First-principles data

* the gas-phase oxidative addition RhCp(CO) + HI → RhHCpI(CO): CCSD(T)//ωB97X-D3(BJ) (remark: the same calculation in ωB97M-V missed its lab check on transition metals' reaction enthalpies) molar reaction enthalpy ΔrH at T = 298 K -221.2 kJ mol⁻¹
* gas-phase reaction Pb(OMe)2 → PbH(OMe) + HCHO: ωB97M-V//PBE0-D3(BJ) in PySCF (remark: not checked against measurements) ΔH(298 K) of reaction 142.0 kJ mol⁻¹
* gas-phase reaction HfCp2Cl2 + SiH3OSiOSiH3 → Hf(SiCl(OSiH3)2)Cp2Cl, second reactant: a molecular model of a twofold Si, which is a silylene; surface modeled: silica: r²SCAN-D4//ωB97X-D3(BJ) (remark: not checked against measurements) molar reaction enthalpy ΔrH at T = 298 K -117.6 kJ mol⁻¹
* gas-phase reaction HCOOH → H2O + CO: ωB97M-V//PBE0-D3(BJ) (remark: not checked against measurements) enthalpy change for the reaction at 298 K 31.1 kJ mol⁻¹